Calculated properties

With optB88-vdW on rev-vdW-DF2 geometries, we obtain for an ordered monolayer of the silanetriol C4H12O3Si (O-H* + R-Si(OH)3 → O-Si(OH)2R* + H2O, R = butyl) on hydroxyl-terminated α-Al$_{2}$O$_{3}$(0001) (bridging OH, 15.3 nm⁻²) (surface density 3.41 molecules per nm², 2 in each cell) (remark: not checked against measurements; the silanes aren't cross-linked) a reaction energy per molecule relative to the uncoated surface and gas-phase molecules (negative = favorable) of -0.94 eV.